Calculated properties

MgAgP (No. 129)
functional: r2SCAN0
volume: 17 Å3/atom